Calculated properties

We ran DFT (r2SCAN) on Ni₃Mg₂Si₂ (space group Pmma, orthorhombic) and found that its Ni 3d PDOS at EF (states/eV/Ni atom) is 0.42 and its Si 3p PDOS at EF (states/eV/Si atom) is 0.44. We ran DFT (r2SCAN) on FeZr₅Sb₂ (space group I4/mcm, tetragonal) and found that its ωp is 2.61 eV, its RMS Fermi velocity is 2.65 ×10⁵ m/s, its bulk resistivity × electron mean free path is 21.6 ×10⁻¹⁶ Ω m², its lowest free-carrier plasma energy is 1.90 eV, its plasma frequency along the direction where it is highest is 3.64 eV and its ρ0λ along the best axis is 12.3 ×10⁻¹⁶ Ω m². When C₁₃H₁₀BrNO (space group P2₁, monoclinic) is calculated with r²SCAN+rVV10, the NN H–O separation is 1.01 Å, the NN C–H separation is 1.08 Å, the NN C–N separation is 1.30 Å, the NN C–O separation is 1.34 Å, the distance between nearest carbon atoms is 1.38 Å and the NN C–Br separation is 1.91 Å. When GaNi₄Sc (space group Cmmm, orthorhombic) is calculated with DFT (r2SCAN), the width of the hyperbolic frequency range is 0.00 eV and the mean interband ε″ (800–2500 nm) is 44. We ran r²SCAN+rVV10 on TbSb₂ (space group Cmce, orthorhombic) and found that its elastic modulus c11 is 152 GPa, its elastic modulus c12 is 28.0 GPa, its elastic modulus c13 is 36.6 GPa, its elastic modulus c22 is 165 GPa, its elastic modulus c23 is 37.2 GPa and its elastic modulus c33 is 95.7 GPa. When Pd₄YAs₂ (space group P4₂/mnm, tetragonal) is calculated with DFT (r2SCAN), the Y 4d PDOS at EF (states/eV/Y atom) is 0.50, the Pd 4d PDOS at EF (states/eV/Pd atom) is 0.38, the As 4s PDOS at EF (states/eV/As atom) is 0.035 and the As 4p PDOS at EF (states/eV/As atom) is 0.48. When Sc6Bi5Te (space group C2/m) is calculated with r²SCAN+rVV10, the reflectance at 450 nm is 46 %, the reflectance at 550 nm is 44 %, the reflectance at 633 nm is 45 % and the reflectance at 650 nm is 44 %. When Fr2TlMo3F12 (space group R-3m) is calculated with r²SCAN+U, the magnetic moment per atom is 0.17 Bohr magnetons per atom. We ran DFT (r2SCAN) on Ga₃PdCe (space group Cmcm, orthorhombic) and found that its max. atomic-sphere spin moment ms is 0.99 μB. We ran DFT (r2SCAN) on Pt4AuIn (space group P21/m) and found that its ħω_p (intraband, unscreened) is 5.11 eV, its lowest of the three principal unscreened plasma energies is 4.52 eV, its energy of the lowest plasmon mode is 23.00 eV, its plasmonic figure of merit −ε′/ε″ at 633 nm is 0.52, its total solar absorptance of an opaque surface is 32 % and its visible light transmittance of a 10 nm film is 24 %. We ran DFT (r2SCAN) on Ag₅CuMg₆ (space group Cmmm, orthorhombic) and found that its ωp is 7.89 eV, its RMS Fermi velocity is 12.5 ×10⁵ m/s, its bulk resistivity × electron mean free path is 10.2 ×10⁻¹⁶ Ω m², its lowest free-carrier plasma energy is 7.64 eV, its plasma frequency along the direction where it is highest is 8.05 eV and its ρ0λ along the best axis is 9.83 ×10⁻¹⁶ Ω m². When Ir₃SnBa₂O₁₂ (space group C2, monoclinic) is calculated with DFT (r2SCAN), the Ba 5p PDOS per atom integrated over occupied states is 5.9, the occupied Ba 5p band centre relative to the VBM is -12.20 eV, the Sn 5s PDOS per atom integrated over occupied states is 0.6, the occupied Sn 5s band centre relative to the VBM is -7.18 eV, the Sn 5p PDOS per atom integrated over occupied states is 0.8 and the occupied Sn 5p band centre relative to the VBM is -4.83 eV. When double perovskite OsScSr₂O₆ is calculated with DFT (r2SCAN), the E_form is -2.79 eV atom⁻¹. When IrRhHf (space group P6₃/mmc, hexagonal) is calculated with DFT (r2SCAN), the abs. cross section per particle volume (small sphere in water, 400–700 nm) is 9.3 μm²/μm³ and the abs. cross section per particle volume (small sphere in water, 700–1350 nm) is 5.6 μm²/μm³. We ran hybrid DFT (HSE06) on Al₃Bi₅Cl₁₂ (space group R3̄c, rhombohedral) and found that its calculated energy band gap is 2.42 eV. We ran DFT (r2SCAN) on MnCuBaSe₃ (space group Cmcm, orthorhombic) and found that its NN Cu–Se separation is 2.41 Å, its NN Mn–Se separation is 2.65 Å and its NN Ba–Se separation is 3.32 Å.